- monoclinic hafnium triselenide (001)/tetragonal rubidium azide (001) junction: r2SCAN+rVV10 work of separation (WoS) 0.19 J m⁻², shortest interatomic distance across the interface 3.41 Å, interfacial dipole energy 2.33 eV
- cubic lanthanum aluminate (110)/cubic cesium hexachloroplumbate(IV) (110) junction: r2SCAN+rVV10 work of separation (WoS) 0.42 J m⁻², shortest interatomic distance across the interface 2.72 Å, interfacial dipole energy 0.49 eV
- hexagonal scandium monotelluride (10-10)/cubic iron(111) junction: r2SCAN+rVV10 work of separation (WoS) 1.59 J m⁻², shortest interatomic distance across the interface 2.56 Å, Φ(film) − Φ(substrate) -0.25 eV
- P4/nmm ZrSiS(001) on P63/mcm Mn5Ge3(10-10): r2SCAN+rVV10 work of separation (WoS) 0.50 J m⁻², shortest interatomic distance across the interface 2.41 Å, Φ(film) − Φ(substrate) -0.03 eV